Simulation summary

Q: What does r2SCAN+rVV10 give for a loss peak (mostly the O-H stretch of OH bonded to Hf; the higher in wavenumber of 2 such) in the infrared difference spectrum (after less before, reacting groups only, field normal to the surface, 20 cm-1 line width) of the step Hf-O-H* + SiH3(NiPr2) → Hf-O-SiH3* + HNiPr2 (earlier: HfCl4 binds at O-H and loses Cl as HCl, then H2O replaces the grafted group's Cl with OH, releasing HCl (three times)) on α-cristobalite SiO$_2$(101) with a single-silanol density of 4.9 nm⁻² (cell area 1.6 nm²) (remark: such values missed their lab check in r2SCAN+rVV10; the product may have lower forms)?
A: The ω$_{harm}$ is 3928 1/cm.

Task: estimate the GGA-PBEsol result for the band of the Si-As stretch of AsH2 bonded to Si (mixed with the motion of the slab's own bonds; one mode per cell) at the reacting site after the step AsH3(g) → AsH2* + H* (at the two atoms of one dimer (bare Si and bare Ge)) on clean, 2×1-reconstructed (001) face of silicon (cell area 2.4 nm²) (remark: the product may have lower forms; less sure, as it couples to atoms that were held).
Answer: ω$_{harm}$ 393 1/cm